Computed values

Q: What does r²SCAN give for Ag incorporated on the Ga sublattice in InGaZnO4 (space group P2/m, No. 10) (ordered cations, spin moment of 1 μB in the +1 charge state and 0 μB in the 0 charge state) (remark: one charge would lose its carrier to a band; depends on the cell's size; from an extrapolated curve; such barriers missed their lab check, and real ones can be far lower)?
A: The height of the crossing point above the initial-state minimum in the configuration coordinate diagram, electron capture at q = +1 is 1.80 eV, the nonradiative electron capture barrier in the Marcus approximation, charge state +1 before capture is 2.28 eV and the Marcus-theory energy barrier to hole capture, initial charge 0 is 0.15 eV.

Q: What does HISS give for B on Ga's site next to a vacancy of Ga in wurtzite GaN (space group P63mc) (net spin 3 μB at charge 0 and 2 μB at charge -1, in a metastable form at charge -1) (remark: the spin is unsure; from an extrapolated curve; such barriers missed their lab check, and real ones can be far lower)?
A: The height of the crossing point above the initial-state minimum in the configuration coordinate diagram, electron capture at q = 0 is 0.73 eV and the classical hole capture barrier at charge -1 from the configuration coordinate diagram is 0.61 eV.